Calculated properties

| Crystal | Symmetry | System | Functional | Density of states within about 0.2 eV of the Fermi level [states/eV per atom] |
|---|---|---|---|---|
| LaCoGe₂ | Cmcm, #63 | (001) surface, 12.6 Å slab | HSE06 | 0.420 |
| Ir₃Ni | P4/mmm, #123 | (110) surface, 7.6 Å slab | HISS | 0.974 |